Simulation summary

formula, space group, system, method, result
Cu2ZnGeTe4, I-42m, "Ag_Cu defect, 1/8 substitution", DFT-HSE06, calculated E_LUMO − E_HOMO 0.385 eV
ordered CdSe0.625Te0.375, P3m1, "V_Te^0 defect (site 1 of 3), 48-atom supercell", DFT-PBEsol, calculated E_LUMO − E_HOMO 0.112 eV
Sc6ReO12, R-3, "neutral Sc vacancy, 38-atom cell", rMS-RPBEl, calculated E_LUMO − E_HOMO 0.640 eV
Mg3Cd3Se4Te2, P3m1, "Bi_Se defect (site 1 of 4), 1/16 substitution", DFT-HSE06, calculated E_LUMO − E_HOMO 0.000 eV
La2NiZnO6, C2/m, "H_i^0 defect, 40-atom supercell", DFT-HSE06, calculated E_LUMO − E_HOMO 1.422 eV; net spin magnetisation per cell 1 μ_B; largest local spin magnetic moment μ_spin 0.903 μ_B
Sn2GeS3Se3, P3m1, -, DFT (LDA), calculated E_LUMO − E_HOMO 0.159 eV
CsPdCl3, Ibam, "Cu_Pd defect, 1/8 substitution", DFT-HSE06, calculated E_LUMO − E_HOMO 2.831 eV; net spin magnetisation per cell 1 μ_B; largest local spin magnetic moment μ_spin 0.602 μ_B
zinc-blende BeSe, F-43m, "Sn substituting for Be, 1 in 16", B3LYP, calculated E_LUMO − E_HOMO 2.079 eV